Computed values

- 6H-ZnS [P63mc]: LDA+U theoretical widest gap near the Fermi level 2.403 eV, theoretical gap between filled and empty levels 2.403 eV [experiment: band gap 3.84 eV (6H)]